Relaxed structures from a DFT study of a Ge vacancy near the interface of HfO2 on Ge(001)

They can include metastable forms and reference structures, such as a clean host or a free molecule. Learned potentials proposed many of the starting structures, and made any amorphous part.

A periodic cell (Ge87H4Hf37O86), relaxed in r2SCAN:
214
Lattice="11.3521 0 0 0 11.3521 0 -0.0988 -0.4446 27.7928" pbc="T T T"
Ge 0.303 2.381 0.479
Ge 8.113 5.468 0.541
Ge 5.829 7.903 0.503
Ge 11.092 8.68 0.489
Ge 5.065 3.164 0.645
Ge 3.245 4.926 0.631
Ge 2.606 11.34 0.644
Ge 8.804 11.187 0.701
Ge 9.784 6.951 1.709
Ge 7.051 9.728 1.724
Ge 1.414 4.026 1.948
Ge 4.149 6.835 1.92
Ge 4.162 1.321 1.952
Ge 6.883 4.03 2.036
Ge 1.269 9.833 2.015
Ge 10.057 1.337 2.088
Ge 11.255 5.539 3.177
Ge 5.633 11.169 3.21
Ge 2.743 8.344 3.284
Ge 8.436 8.354 3.265
Ge 8.452 2.688 3.359
Ge 5.588 5.545 3.449
Ge 2.733 2.619 3.462
Ge 11.328 11.209 3.541
Ge 7.035 1.211 4.706
Ge 9.872 4.161 4.727
Ge 1.312 6.919 4.681
Ge 4.198 9.788 4.694
Ge 4.163 4.092 4.802
Ge 7.021 6.994 4.784
Ge 9.825 9.743 4.77
Ge 1.384 1.261 4.935
Ge 5.631 2.662 6.14
Ge 2.731 5.539 6.149
Ge 11.28 8.337 6.145
Ge 11.276 2.736 6.216
Ge 8.467 5.579 6.17
Ge 5.573 8.397 6.192
Ge 2.836 11.174 6.243
Ge 8.428 11.183 6.168
Ge 7.031 4.124 7.535
Ge 4.252 1.289 7.626
Ge 9.832 1.268 7.583
Ge 1.371 4.151 7.619
Ge 4.097 6.972 7.595
Ge 9.892 6.962 7.62
Ge 1.352 9.735 7.588
Ge 7.006 9.828 7.601
Ge 5.581 5.554 8.934
Ge 2.813 2.733 9.02
Ge 8.454 2.73 8.977
Ge 8.462 8.421 9.009
Ge 11.305 11.175 9.001
Ge 5.633 -0.134 9.068
Ge -0.02 5.582 9.053
Ge 2.649 8.325 9.118
Ge 6.994 6.986 10.316
Ge 1.39 1.264 10.362
Ge 7.084 1.327 10.416
Ge 9.9 4.13 10.372
Ge 4.203 4.209 10.44
Ge 4.14 9.802 10.399
Ge 9.837 9.843 10.494
Ge 1.121 7.037 10.688
Ge 8.518 5.686 11.685
Ge 2.728 -0.161 11.833
Ge 0.016 2.704 11.766
Ge 5.669 2.762 11.85
Ge 5.585 8.379 11.769
Ge 2.749 5.618 11.939
Ge 8.602 0.066 11.977
Ge 10.123 7.214 12.856
Ge 6.984 9.97 13.046
Ge 4.127 1.361 13.102
Ge 7.284 4.127 13.087
Ge 1.334 4.133 13.264
Ge 4.156 7.079 13.334
Ge 1.251 9.785 13.25
Ge 10.162 1.404 13.465
Ge 10.831 5.3 14.313
Ge 5.936 5.72 14.267
Ge 8.305 8.461 14.447
Ge 5.511 -0.07 14.458
Ge 9.172 3.42 14.542
O 6.963 7.225 14.633
Ge 2.72 2.63 14.659
Ge 3.12 8.95 14.658
Ge 0.561 0.165 14.93
O 4.385 10.157 15.301
H 6.341 0.626 15.548
O 1.696 1.47 15.666
O 3.908 3.3 15.694
H 11.275 5.742 15.696
O 5.956 5.301 15.995
O 8.739 3.14 16.23
O 8.143 8.893 16.187
O 3.097 5.834 16.27
O 2.638 8.574 16.285
O 11.095 10.878 16.319
O 8.563 6.019 16.663
Hf 6.712 7.196 16.798
O 0.025 7.979 17.039
O 5.117 8.204 17.117
Hf 7.55 4.254 17.432
Hf 4.106 4.533 17.353
Hf 1.898 6.969 17.411
O 8.135 0.617 17.519
O 4.385 0.701 17.467
O 5.838 3.124 17.498
Hf 4.16 9.904 17.599
O 2.185 10.681 17.62
O 0.339 5.668 17.838
O 2.392 3.343 17.905
Hf 2.452 1.291 17.981
Hf 0.355 9.778 17.983
Hf 6.29 1.25 18.098
Hf 8.19 9.93 18.097
Hf 9.923 6.763 18.157
O 6.212 10.412 18.155
O 5.885 5.73 18.32
O 7.701 7.816 18.489
Hf 9.772 1.604 18.597
O 0.526 1.316 18.688
O 9.962 10.906 18.701
O 2.897 5.669 18.808
O 8.05 2.78 18.95
O 10.503 3.556 18.904
O 8.348 5.325 18.936
O 1.95 8.367 18.896
O 10.016 8.627 19.032
Hf 1.032 4.248 19.134
O 4.104 9.925 19.625
Hf 6.832 6.536 19.898
O 5.843 0.989 20.002
O 2.875 1.096 19.954
O 4.275 3.713 19.994
O 0.648 10.304 20.03
O 10.292 6.137 20.075
O 7.926 10.232 20.148
Hf 9.163 4.161 20.424
O 6.03 8.238 20.538
O 10.053 1.525 20.655
O 1.232 2.932 20.744
Hf 2.481 9.155 20.723
Hf 9.86 9.917 20.701
Hf 3.438 5.43 20.803
Hf 5.89 10.302 20.758
Hf 0.901 0.927 20.887
O 1.336 5.418 20.875
Hf 4.456 2.07 21.046
O 7.911 5.564 21.299
O 3.365 7.389 21.273
O 5.404 5.816 21.42
O 9.415 8.329 21.85
O 10.503 4.38 21.927
Hf 10.906 6.621 21.93
O 8.113 3.144 21.97
O 0.793 8.31 21.954
O 4.158 9.591 22.071
O 1.931 10.851 22.088
O 10.723 10.97 22.253
O 5.332 0.371 22.381
Hf 5.123 7.792 22.386
O 3.14 1.793 22.545
Hf 1.016 3.945 22.517
O 8.061 0.361 22.564
O 3.055 4.469 22.573
Hf 9.431 1.712 22.694
O 5.336 3.171 22.674
Hf 6.794 4.563 22.68
O 6.697 9.304 22.734
O 0.297 1.94 23.046
O 6.719 6.76 23.348
Hf 3.553 -0.121 23.392
O 9.519 6.396 23.448
Hf 0.584 9.74 23.393
O 0.782 5.833 23.459
Hf 8.334 8.152 23.66
Hf 6.698 -0.194 23.936
Hf 3.744 3.266 24.042
O 2.43 9.661 24.227
O 4.546 7.482 24.309
O 9.484 3.351 24.426
O 10.319 8.929 24.396
O 1.654 3.633 24.57
O 7.248 4.655 24.622
O 9.609 0.9 24.674
O 4.888 10.457 24.752
O 2.853 1.356 24.93
O 8.006 9.867 24.906
O 6.953 1.521 25.037
Hf 0.867 1.669 25.027
O 4.677 4.742 25.008
O 0.381 -0.316 25.081
Hf 9.229 5.339 25.099
Hf 5.992 6.286 25.273
Hf 1.377 5.677 25.416
O 8.045 7.014 25.49
Hf 3.601 8.799 25.61
Hf 9.8 10.472 25.602
Hf 8.575 2.234 25.834
O 2.162 7.425 25.832
O 10.924 5.669 26.107
O 10.971 2.276 26.633
O 5.201 7.788 26.663
O 8.557 4.071 26.944
O 2.409 4.716 26.89
O 8.645 0.405 27.033
H 5.45 2.306 27.041
H 0.37 7.856 27.004
O 3.273 9.897 27.262
O 6.649 6.003 27.622
O 9.897 9.597 27.61
O 1.42 0.758 27.652

A periodic cell (Ge87H4Hf37O86), relaxed in r2SCAN:
214
Lattice="11.3521 0 0 0 11.3521 0 -0.0988 -0.4446 27.7928" pbc="T T T"
Ge 0.302 2.419 0.476
Ge 8.1 5.49 0.548
Ge 5.812 7.924 0.52
Ge 11.045 8.737 0.465
Ge 2.614 0.029 0.622
Ge 3.245 4.96 0.645
Ge 5.061 3.194 0.658
Ge 8.746 11.266 0.696
Ge 9.765 6.989 1.699
Ge 7.033 9.758 1.725
Ge 4.142 6.855 1.942
Ge 4.154 1.348 1.957
Ge 1.408 4.054 1.951
Ge 6.877 4.055 2.049
Ge 1.258 9.863 1.979
Ge 10.047 1.369 2.081
Ge 11.238 5.566 3.167
Ge 5.613 11.186 3.212
Ge 2.719 8.37 3.274
Ge 8.419 8.378 3.263
Ge 8.444 2.71 3.365
Ge 2.719 2.639 3.463
Ge 5.575 5.559 3.466
Ge 11.31 11.221 3.523
Ge 7.021 1.224 4.704
Ge 9.859 4.186 4.722
Ge 1.297 6.935 4.676
Ge 4.177 9.802 4.689
Ge 4.149 4.101 4.812
Ge 7.01 7.011 4.785
Ge 9.81 9.757 4.768
Ge 1.365 1.272 4.923
Ge 5.615 2.664 6.145
Ge 11.26 8.342 6.141
Ge 11.256 2.748 6.203
Ge 2.709 5.545 6.151
Ge 8.448 5.589 6.169
Ge 5.551 8.405 6.184
Ge 2.815 11.183 6.233
Ge 8.404 11.189 6.168
Ge 7.017 4.125 7.536
Ge 4.231 1.286 7.626
Ge 9.812 1.283 7.569
Ge 1.347 4.15 7.62
Ge 4.085 6.973 7.591
Ge 9.876 6.959 7.618
Ge 1.338 9.738 7.574
Ge 6.98 9.827 7.603
Ge 5.564 5.548 8.936
Ge 2.788 2.724 9.02
Ge 8.435 2.728 8.983
Ge 8.442 8.414 8.998
Ge 11.288 11.186 8.972
Ge 5.601 -0.143 9.076
Ge 11.302 5.57 9.06
Ge 2.627 8.314 9.1
Ge 6.993 6.968 10.316
Ge 1.362 1.248 10.364
Ge 7.064 1.315 10.416
Ge 9.88 4.11 10.398
Ge 4.18 4.195 10.438
Ge 4.1 9.78 10.402
Ge 9.836 9.843 10.447
Ge 1.085 7.047 10.671
Ge 8.489 5.658 11.718
Ge 5.569 8.355 11.748
Ge -0.004 2.671 11.794
Ge 2.66 11.145 11.845
Ge 5.629 2.733 11.856
Ge 2.702 5.602 11.919
Ge 8.605 0.039 11.952
Ge 10.071 7.144 12.971
Ge 6.981 9.945 13.004
Ge 4.08 1.309 13.092
Ge 7.236 4.096 13.114
Ge 1.319 4.111 13.278
Ge 4.137 7.045 13.291
Ge 1.173 9.765 13.323
Ge 10.136 1.356 13.491
Ge 5.889 5.696 14.298
Ge 5.52 -0.094 14.416
Ge 10.805 5.227 14.37
Ge 8.25 8.438 14.439
Ge 9.131 3.37 14.556
O 6.921 7.195 14.64
Ge 3.119 8.91 14.608
Ge 2.705 2.594 14.656
Ge 0.502 0.132 15.056
O 4.448 10.068 15.248
H 6.351 0.638 15.48
O 1.646 1.475 15.687
O 3.957 3.193 15.663
H 11.267 5.58 15.772
O 5.938 5.293 16.025
O 3.131 5.694 16.192
O 2.735 8.477 16.24
O 8.101 8.85 16.166
O 8.745 3.11 16.252
O 11.035 10.897 16.492
O 8.564 5.983 16.682
Hf 6.738 7.177 16.829
O 0.211 7.85 16.923
O 5.071 8.037 17.248
Hf 4.175 4.437 17.316
O 4.4 0.712 17.422
Hf 2.003 6.851 17.363
O 2.249 10.647 17.431
O 8.274 0.574 17.52
O 5.909 3.064 17.451
Hf 7.607 4.241 17.502
Hf 4.221 9.83 17.489
O 6.234 10.397 17.767
Hf 2.503 1.227 17.925
O 2.441 3.271 17.866
O 0.402 5.616 17.892
Hf 6.323 1.168 18.014
Hf 0.512 9.618 17.96
Hf 9.992 6.803 18.088
Hf 8.281 9.927 18.099
O 6.023 5.631 18.368
O 7.721 7.788 18.519
O 9.972 8.831 18.453
Hf 9.792 1.578 18.626
O 0.53 1.304 18.682
O 3.013 5.6 18.75
O 2.023 8.271 18.85
O 10.523 3.556 18.917
O 8.059 2.733 18.984
O 8.507 5.29 18.998
Hf 1.073 4.138 19.112
O 9.783 -0.287 19.362
O 4.097 9.888 19.547
O 5.797 0.907 19.909
O 2.908 1.082 19.914
O 4.338 3.678 19.939
Hf 6.928 6.512 19.925
O 0.933 10.287 19.873
O 10.362 6.627 20.043
O 7.584 10.131 20.027
Hf 9.162 4.013 20.475
O 5.996 8.165 20.574
Hf 3.483 5.4 20.745
Hf 2.47 9.111 20.695
Hf 5.699 10.252 20.746
Hf 0.889 0.846 20.756
O 10.055 1.851 20.773
O 1.26 2.869 20.786
O 1.383 5.371 20.793
Hf 4.476 2.05 20.986
Hf 9.212 10.345 21.189
O 7.966 5.502 21.34
O 3.383 7.329 21.277
O 5.442 5.768 21.446
O 10.538 4.508 21.857
Hf 10.904 6.723 21.916
O 0.864 8.347 22.019
O 9.387 8.51 21.954
O 8.106 3.107 22.078
O 4.128 9.548 22.079
O 1.963 10.877 22.067
O 10.828 -0.187 22.195
O 5.372 0.341 22.348
O 8.216 0.23 22.43
Hf 5.117 7.723 22.388
O 3.201 1.78 22.538
Hf 1.058 3.989 22.499
O 3.093 4.44 22.517
O 5.375 3.152 22.628
Hf 6.794 4.565 22.72
Hf 9.551 1.842 22.798
O 6.723 9.285 22.759
O 0.264 2.11 23.241
Hf 3.562 -0.096 23.375
O 0.824 5.859 23.436
O 6.727 6.742 23.393
Hf 0.596 9.837 23.365
O 9.539 6.456 23.473
Hf 8.318 8.157 23.741
Hf 6.689 -0.229 23.92
Hf 3.806 3.256 24.002
O 4.55 7.495 24.333
O 2.4 9.77 24.288
O 9.463 3.363 24.441
O 10.329 9.035 24.409
O 1.771 3.695 24.579
O 9.383 0.898 24.655
O 7.272 4.634 24.683
O 4.935 10.457 24.718
O 2.972 1.392 24.944
O 6.815 1.563 24.924
O 0.317 -0.161 25.04
O 4.721 4.753 24.966
O 7.978 9.875 24.958
Hf 0.999 1.76 25.129
Hf 9.256 5.359 25.112
Hf 5.991 6.287 25.314
Hf 1.413 5.711 25.394
O 8.065 7.008 25.541
Hf 3.597 8.82 25.608
Hf 9.785 10.547 25.616
Hf 8.397 2.291 25.788
O 2.157 7.476 25.828
O 10.96 5.668 26.093
O 11.01 2.343 26.629
O 5.186 7.806 26.678
O 2.445 4.792 26.897
H 0.264 7.911 26.948
O 8.556 0.504 27.037
O 8.555 4.085 26.962
H 5.447 2.341 27.051
O 3.306 9.942 27.253
O 1.45 0.821 27.61
O 6.62 6.013 27.63
O 9.861 9.688 27.611

A periodic cell (Ge87H4Hf37O86), relaxed in r2SCAN:
214
Lattice="11.3521 0 0 0 11.3521 0 -0.0988 -0.4446 27.7928" pbc="T T T"
Ge 0.35 2.433 0.491
Ge 8.176 5.515 0.521
Ge 5.876 7.93 0.483
Ge 11.133 8.75 0.478
Ge 2.653 0.055 0.609
Ge 5.138 3.221 0.618
Ge 3.311 4.987 0.573
Ge 8.814 11.268 0.687
Ge 9.85 7.01 1.688
Ge 7.105 9.766 1.709
Ge 4.232 1.37 1.915
Ge 1.488 4.093 1.913
Ge 4.214 6.864 1.918
Ge 6.955 4.073 2.022
Ge 1.332 9.889 1.992
Ge 10.109 1.374 2.082
Ge 11.33 5.598 3.16
Ge 5.699 11.218 3.191
Ge 2.812 8.393 3.27
Ge 8.514 8.402 3.254
Ge 2.817 2.684 3.43
Ge 8.521 2.732 3.358
Ge 5.663 5.58 3.446
Ge 0.045 11.255 3.537
Ge 7.111 1.242 4.707
Ge 9.955 4.212 4.704
Ge 1.397 6.96 4.685
Ge 4.279 9.83 4.673
Ge 4.249 4.124 4.812
Ge 7.117 7.025 4.765
Ge 9.905 9.784 4.78
Ge 1.469 1.324 4.907
Ge 5.717 2.688 6.157
Ge 0.014 2.802 6.197
Ge 2.832 5.581 6.166
Ge 8.548 5.6 6.163
Ge 0.013 8.37 6.158
Ge 5.686 8.444 6.153
Ge 2.922 11.224 6.21
Ge 8.509 11.227 6.186
Ge 4.349 1.291 7.637
Ge 9.942 1.335 7.567
Ge 7.128 4.142 7.563
Ge 1.466 4.187 7.636
Ge 4.252 7.026 7.574
Ge 9.963 6.971 7.616
Ge 1.461 9.797 7.564
Ge 7.109 9.825 7.617
Ge 0.01 -0.142 8.96
Ge 2.903 2.726 9.029
Ge 8.571 2.762 9.015
Ge 5.701 5.603 8.965
Ge 8.578 8.436 9.039
Ge 5.732 -0.146 9.09
Ge 0.085 5.638 9.065
Ge 2.82 8.395 9.057
Ge 1.469 1.241 10.363
Ge 7.234 1.266 10.427
Ge 4.284 4.239 10.425
Ge 10.011 4.189 10.42
Ge 7.145 6.979 10.414
Ge 10.157 9.678 10.479
Ge 4.228 9.839 10.484
Ge 1.229 7.248 10.57
Ge 0.094 2.666 11.746
Ge 5.816 2.78 11.795
Ge 8.719 5.734 11.847
Ge 5.72 8.417 11.836
Ge 2.798 -0.111 11.931
Ge 2.704 5.634 11.884
Ge 8.72 -0.147 11.957
Ge 4.22 1.496 13.071
Ge 7.523 3.965 13.091
Ge 4.374 6.833 13.224
Ge 10.332 7.215 13.181
Ge 1.34 4.134 13.251
Ge 7.092 9.885 13.259
Ge 10.304 1.193 13.366
Ge 2.274 9.836 14.056
Ge 6.156 5.484 14.28
Ge 5.381 -0.103 14.399
Ge 9.379 3.143 14.52
Ge 10.841 5.141 14.46
Ge 8.413 8.262 14.566
Ge 2.77 2.717 14.669
O 7.028 7.044 14.741
Ge 0.611 0.201 15.079
O 3.943 10.321 15.06
Ge 3.807 7.489 15.512
H 6.092 0.476 15.639
O 1.686 1.612 15.711
O 3.819 3.467 15.813
H 0.009 5.248 15.888
O 6.067 5.132 16.067
O 8.992 2.819 16.288
O 3.206 6.051 16.407
O 2.642 8.516 16.402
O 8.222 8.611 16.369
O 10.883 -0.013 16.519
O 5.132 8.226 16.514
O 8.541 5.819 16.856
Hf 6.748 7.007 16.872
O 11.273 8.147 17.075
O 7.968 0.31 17.169
Hf 7.613 3.984 17.321
O 4.245 0.681 17.38
Hf 3.991 9.983 17.382
O 5.792 3.062 17.541
Hf 4.091 4.457 17.58
Hf 1.669 7.074 17.598
O 2.014 10.68 17.55
Hf 6.246 1.113 17.943
Hf 2.316 1.326 17.948
O 2.232 3.379 17.938
O 0.167 5.759 17.89
Hf 9.774 1.547 17.954
Hf 9.812 6.962 18.125
Hf 8.089 9.861 18.13
Hf 0.133 9.971 18.145
O 6.01 10.243 18.127
O 5.512 5.965 18.334
O 7.646 7.612 18.589
O 0.423 1.303 18.681
O 8.022 2.326 18.706
O 10.312 3.49 18.798
O 2.686 5.68 18.823
O 9.691 -0.247 18.852
O 9.808 8.837 18.983
Hf 0.818 4.246 19.137
O 7.755 4.8 19.073
O 1.566 8.371 19.055
O 3.849 9.772 19.41
O 5.665 0.944 19.817
O 4.211 3.785 19.805
O 2.805 1.126 19.894
O 9.96 6.254 19.965
Hf 6.674 6.367 19.965
O 7.639 10.223 20.1
O 0.458 10.411 20.113
Hf 8.982 3.86 20.437
O 5.929 8.165 20.516
Hf 5.612 10.227 20.494
O 1.194 3.01 20.727
O 1.137 5.52 20.844
Hf 3.28 5.471 20.787
Hf 2.326 9.152 20.784
O 10.087 1.645 20.853
Hf 4.398 2.098 20.904
Hf 9.524 10.28 20.911
Hf 0.806 0.997 20.952
O 3.267 7.389 21.299
O 7.813 5.394 21.358
O 5.262 5.777 21.466
O 10.375 4.423 21.775
Hf 10.768 6.672 21.801
O 9.388 8.497 21.841
O 4.123 9.601 21.942
O 7.996 2.981 22.043
O 0.763 8.287 21.995
O 1.906 10.85 22.062
O 5.349 0.353 22.216
O 10.775 -0.307 22.391
O 8.297 0.048 22.38
O 3.121 1.774 22.431
Hf 5.084 7.773 22.387
O 5.24 3.14 22.532
Hf 0.856 4.008 22.527
O 2.905 4.439 22.475
Hf 9.431 1.671 22.772
Hf 6.696 4.504 22.77
O 6.656 9.204 22.79
O 0.296 1.998 23.044
Hf 3.564 -0.098 23.311
O 6.682 6.707 23.336
O 9.465 6.445 23.367
Hf 0.578 9.726 23.435
O 0.633 5.838 23.453
Hf 6.708 -0.248 23.746
Hf 8.309 8.186 23.655
Hf 3.649 3.244 23.929
O 2.486 9.678 24.159
O 4.531 7.491 24.311
O 9.617 3.417 24.413
O 10.312 8.927 24.427
O 1.621 3.665 24.558
O 9.818 0.965 24.739
O 7.254 1.53 24.653
O 7.326 4.628 24.676
O 4.779 4.715 24.726
O 4.939 10.533 24.655
O 2.83 1.375 24.821
O 8.026 9.939 24.865
Hf 0.809 1.652 25.036
O 0.444 -0.368 25.148
Hf 9.273 5.396 25.055
Hf 6.009 6.287 25.261
Hf 1.357 5.716 25.387
O 8.04 7.048 25.45
Hf 3.593 8.818 25.592
Hf 9.812 10.481 25.619
Hf 8.656 2.305 25.798
O 2.121 7.491 25.753
O 10.932 5.725 26.13
O 5.194 7.786 26.644
O 10.985 2.337 26.651
O 2.556 4.84 26.794
O 8.624 4.113 26.925
O 8.614 0.472 26.997
H 5.534 2.379 27.006
H 0.388 7.956 26.972
O 3.293 9.967 27.199
O 1.475 0.839 27.611
O 6.693 6.029 27.584
O 9.915 9.668 27.602

A periodic cell (Ge87H4Hf37O86, charge +1, net moment 1 μB), relaxed in r2SCAN:
214
Lattice="11.3521 0 0 0 11.3521 0 -0.0988 -0.4446 27.7928" pbc="T T T"
Ge 0.341 2.428 0.493
Ge 8.166 5.506 0.522
Ge 5.865 7.923 0.486
Ge 11.119 8.74 0.479
Ge 2.644 0.047 0.61
Ge 5.124 3.208 0.624
Ge 3.298 4.977 0.586
Ge 8.802 11.261 0.686
Ge 9.835 6.998 1.693
Ge 7.09 9.759 1.713
Ge 4.217 1.36 1.924
Ge 1.475 4.08 1.924
Ge 4.203 6.856 1.921
Ge 6.943 4.064 2.022
Ge 1.32 9.879 1.992
Ge 10.097 1.367 2.083
Ge 11.315 5.586 3.164
Ge 5.681 11.206 3.196
Ge 2.795 8.381 3.269
Ge 8.494 8.391 3.256
Ge 2.8 2.669 3.438
Ge 8.507 2.723 3.358
Ge 5.65 5.569 3.446
Ge 0.029 11.243 3.533
Ge 7.096 1.233 4.703
Ge 9.94 4.199 4.709
Ge 1.379 6.95 4.683
Ge 4.256 9.818 4.677
Ge 4.234 4.115 4.809
Ge 7.096 7.016 4.772
Ge 9.889 9.771 4.774
Ge 1.451 1.304 4.912
Ge 5.7 2.676 6.151
Ge -0.002 2.784 6.199
Ge 2.81 5.57 6.162
Ge 8.536 5.595 6.167
Ge -0.006 8.36 6.154
Ge 5.651 8.427 6.161
Ge 2.897 11.203 6.223
Ge 8.492 11.21 6.177
Ge 7.11 4.134 7.548
Ge 4.331 1.279 7.628
Ge 9.92 1.312 7.561
Ge 1.457 4.166 7.63
Ge 4.206 7.013 7.586
Ge 9.961 6.964 7.623
Ge 1.433 9.767 7.582
Ge 7.08 9.82 7.605
Ge 5.671 5.583 8.944
Ge 2.893 2.71 9.027
Ge 8.544 2.741 8.994
Ge 8.535 8.416 9.022
Ge 0.006 11.205 8.973
Ge 0.078 5.616 9.067
Ge 2.775 8.376 9.102
Ge 5.707 11.196 9.084
Ge 1.466 1.234 10.374
Ge 7.192 1.277 10.412
Ge 4.291 4.209 10.417
Ge 9.997 4.153 10.384
Ge 7.096 6.97 10.384
Ge 4.203 9.841 10.486
Ge 9.989 9.787 10.459
Ge 1.24 7.134 10.64
Ge 0.089 2.668 11.746
Ge 5.805 2.772 11.8
Ge 8.662 5.688 11.767
Ge 5.695 8.408 11.825
Ge 2.786 -0.116 11.949
Ge 2.759 5.575 11.892
Ge 8.662 -0.067 11.98
Ge 4.208 1.499 13.078
Ge 7.526 3.953 13.086
Ge 10.232 7.166 13.063
Ge 4.377 6.838 13.234
Ge 7.041 9.919 13.217
Ge 1.368 4.112 13.25
Ge 10.316 1.214 13.38
Ge 2.277 9.836 14.083
Ge 6.186 5.504 14.258
Ge 5.367 -0.092 14.413
Ge 10.885 5.19 14.405
Ge 9.406 3.185 14.527
Ge 8.396 8.341 14.53
Ge 2.775 2.71 14.694
O 7.106 7.043 14.698
Ge 0.618 0.202 15.107
O 3.936 10.33 15.066
Ge 3.827 7.478 15.523
H 6.115 0.459 15.639
O 1.685 1.616 15.726
O 3.833 3.47 15.818
H 0.013 5.453 15.824
O 6.11 5.144 16.032
O 9.023 2.85 16.281
O 8.253 8.637 16.328
O 3.226 6.045 16.413
O 2.671 8.514 16.408
O 10.883 -0.01 16.529
O 5.17 8.229 16.479
O 8.572 5.832 16.838
Hf 6.788 7.011 16.848
O -0.053 8.151 17.078
O 7.984 0.327 17.17
Hf 7.631 3.998 17.323
O 4.26 0.688 17.381
Hf 4.012 9.989 17.394
O 5.81 3.075 17.535
O 2.03 10.684 17.547
Hf 4.103 4.453 17.596
Hf 1.689 7.08 17.607
O 2.248 3.378 17.948
O 0.192 5.752 17.865
Hf 6.261 1.125 17.953
Hf 2.334 1.325 17.976
Hf 9.791 1.551 17.966
Hf 9.84 6.961 18.125
Hf 8.106 9.871 18.131
O 6.026 10.251 18.113
Hf 0.149 9.976 18.162
O 5.55 5.961 18.305
O 7.665 7.629 18.562
O 0.436 1.289 18.688
O 8.035 2.344 18.701
O 10.335 3.49 18.801
O 2.708 5.684 18.829
O 9.7 -0.24 18.864
O 9.821 8.842 18.969
Hf 0.834 4.256 19.145
O 7.8 4.828 19.06
O 1.58 8.377 19.062
O 3.865 9.778 19.413
O 5.681 0.949 19.822
O 4.23 3.784 19.808
O 2.823 1.123 19.91
O 10 6.26 19.961
Hf 6.69 6.38 19.953
O 7.648 10.226 20.094
O 0.467 10.41 20.126
Hf 9.003 3.871 20.436
O 5.94 8.171 20.506
Hf 5.625 10.233 20.506
O 1.207 3.01 20.728
O 1.155 5.522 20.848
Hf 3.296 5.471 20.797
Hf 2.337 9.155 20.797
O 10.097 1.65 20.854
Hf 4.417 2.101 20.925
Hf 9.529 10.288 20.922
Hf 0.813 0.999 20.966
O 7.834 5.412 21.345
O 3.281 7.39 21.302
O 5.283 5.781 21.45
O 10.39 4.428 21.777
Hf 10.783 6.677 21.811
O 9.399 8.5 21.842
O 4.132 9.605 21.947
O 8.006 2.991 22.033
O 0.778 8.29 22.003
O 1.914 10.853 22.072
O 5.354 0.361 22.218
O 10.782 -0.3 22.398
O 8.302 0.056 22.378
O 3.132 1.781 22.443
Hf 5.097 7.777 22.385
O 5.25 3.156 22.547
Hf 0.871 4.011 22.53
O 2.92 4.445 22.485
Hf 9.438 1.679 22.776
Hf 6.717 4.515 22.756
O 6.664 9.211 22.777
O 0.302 2.003 23.048
Hf 3.569 -0.093 23.322
O 6.686 6.709 23.333
O 9.47 6.446 23.37
Hf 0.584 9.73 23.443
O 0.641 5.84 23.455
Hf 6.714 -0.245 23.75
Hf 8.313 8.185 23.655
Hf 3.656 3.251 23.948
O 2.491 9.683 24.167
O 4.538 7.498 24.307
O 9.61 3.415 24.413
O 10.316 8.927 24.429
O 1.625 3.667 24.562
O 9.817 0.964 24.74
O 7.252 1.531 24.654
O 7.318 4.632 24.668
O 4.947 10.536 24.657
O 2.832 1.377 24.831
O 4.758 4.721 24.772
O 8.028 9.937 24.863
Hf 0.812 1.654 25.042
Hf 9.267 5.397 25.058
O 0.445 -0.366 25.155
Hf 6.005 6.287 25.261
Hf 1.355 5.714 25.394
O 8.039 7.048 25.452
Hf 3.594 8.814 25.595
Hf 9.813 10.48 25.622
Hf 8.654 2.302 25.799
O 2.124 7.488 25.76
O 10.926 5.726 26.129
O 5.19 7.782 26.648
O 10.981 2.335 26.655
O 2.526 4.832 26.818
O 8.615 4.111 26.924
O 8.61 0.466 27
H 5.518 2.36 27.014
H 0.371 7.942 26.974
O 3.294 9.964 27.204
O 1.467 0.833 27.619
O 6.687 6.026 27.59
O 9.903 9.659 27.607
